## C49-TiSi2(021) slab (bulk axes a < c < b) with a layer of O adatoms on its Si-terminated surface, A = 1.36 nm²
RPBE//rev-vdW-DF2 results
remark: not checked against measurements; the surface itself rearranges; lies above a mixture of thinner and denser layers in rev-vdW-DF2; may be far too high, as forms that rebuild the surface were set aside
average formation energy per adsorbate at a coverage of 13.3 nm⁻², relative to gas-phase O2: -3.18 eV

## amorphous SiO2 with 4.1 OH per nm², C atom (in C8H20HfN2; bonded to 2 H, N and C; one of 4 alike) of the adsorbed product of the step O-H* + O-Hf(NEt2)3* → (O)2Hf(NEt2)2* + HNEt2 (earlier: Hf(NEt2)4 binds at O-H and loses NEt2 as HNEt2), coverage 0.69 per nm²
r²SCAN+rVV10 results
remark: one small patch, and a learned potential made the glass; the surface is metastable, as it has a lower form; the product may have lower forms
C–H bond length: 1.10 angstrom
C–N bond length: 1.46 angstrom
interatomic distance between bonded C atoms: 1.52 angstrom
height above the topmost non-hydrogen atom of the adsorbate-free surface: -0.7 angstrom

## hexagonal indium nitride, interstitial H (H(i))
r2SCAN results
net atomic charge of H from Bader analysis, defect charge state +1: 0.32 e

## cubic C (carbon) (Fd-3m), interstitial vanadium, at the energy minimum of the migration path
HSE06 results
remark: a rival form or path lies close; the same calculation in r2SCAN missed its lab check
Ω_rel at q = 0: 18.5 Å3

## polar orthorhombic Pca2₁ HfO2 with an O vacancy at the 180° domain wall on (010), Pbca-like wall, tetragonal mode reversed, polar layers in registry, charge state +2, defect at (0.25, 0.75, 0.25) in the nonpolar parent cell, 3-fold coordinated O site, one defect per 106 Å² of wall, wall motion with O passing through the cation plane
PBEsol on r²SCAN+rVV10 geometries results
remark: not checked against measurements; uncorrected for its images' field, which can attract the wall
ΔE‡ of the domain-wall step through the defect, easier direction: 1.382 eV
migration barrier for the domain-wall step through the defect, harder direction: 1.471 eV
overall energy barrier for the domain wall to pass the defect, easier direction: 1.812 eV
overall energy barrier for the domain wall to pass the defect, harder direction: 1.813 eV

## initially clean Al(110) after adsorption of 13.3 Br atoms per nm², removal of one surface atom as AlBr3(g), cell area 0.90 nm²
rev-vdW-DF2//r²SCAN+rVV10 results
remark: not checked against measurements; a rebuilt layer, which a real surface needn't reach; an upper bound
E_removal (easiest site found, any ligands from the surface): 1.08 eV

## anatase titanium dioxide, vacancy–Al complex (VO–AlTi), in the q = +1 charge state
r2SCAN results
remark: such values missed their lab check; HSE06 may give another structure
average initial-state O 1s core-level shift (CLS, binding-energy scale) from pristine bulk for 2 atoms in the shell 3.5 Å from the defect center, higher in value of the shell's 2 environments: 0.09 eV
initial-state ΔBE(O 1s) vs. defect-free crystal (single atom at r = 4.9 Å from defect center): 0.61 eV

## clean (100)-oriented TiN surface, reaction RuCp2 → C10H9Ru* + H* (by C-H scission, on the surface's metal atoms; RuCp2 = bis(cyclopentadienyl)ruthenium) at a full inhibitor layer of 3-hexyne (bound by hexyne → C6H9* + ½ H2; 2.8 per nm²), supercell area of 1.78 nm²
r²SCAN+rVV10 results
remark: not checked against measurements; a higher saddle may lie on the way; an unconfirmed saddle; its electronic state is in doubt
activation energy from the adsorbed state: 2.90 eV

## gaseous Mo(OMe), name: methoxomolybdenum
ωB97M-V without VV10//ωB97X-D3(BJ) results
remark: not checked against measurements
orientationally averaged static electronic polarizability: 12.4 Å3

## cubic Ir (iridium) (Fm-3m), bound vacancy–helium pair, exposed to He at a partial pressure of 1 bar, vacancy population equilibrated, in the absence of compound formation
r2SCAN results
remark: not checked against measurements
log10 of the helium solubility (atoms per host atom) at 100 °C: -50.1
log10 of the helium solubility (atoms per host atom) at 400 °C: -30.6
log10 of the helium solubility (atoms per host atom) at 800 °C: -21.5

## Re at the Σ7 (321)[-111] symmetric tilt grain boundary in bcc Mo, substitutional at the most compressed Mo site, one solute per 0.93 nm²
r2SCAN results
remark: this method missed its lab check
segregation energy relative to a substitutional site in bulk Mo (negative = favorable segregation): -0.36 eV

## B2 ScPd
LAK results
remark: not checked against measurements
spin-summed Fermi surface area: 39.0 Å⁻²
vF (Fermi-surface average): 7.51 ×10⁵ m/s
g(EF), electronic density of states per atom at the Fermi level: 0.589 states/(eV atom)